DFT results

1. Ba₄O₁₀Sn₃ in Cmce: r2SCAN E_form -2.45 eV per atom
2. GaO₈V₃ in Cm: r²SCAN+U crystal density 4.26 g/cm^3, E_compound − E_competing phases 32 meV atom⁻¹
3. Fe3Al3Sn2 in P-1, (01-1) surface: r2SCAN surface energy σ 0.97 J/m²
4. InS₄Sb in P2/m: r²SCAN+rVV10 E_form -0.40 eV per atom